Calculated properties

crystal, system, theory, remark, "mean E_seg per solute from the lowest-energy site in bulk Ru, negative if bound [eV]"
C at the asymmetric 70° grain boundary (10 -6 -4 1)/(8 -6 -2 -9) in hcp Ru, "lowest arrangement found, 3.97 solute atoms per nm²", PBEsol, not checked against measurements; the solute changed the boundary's structure, -1.60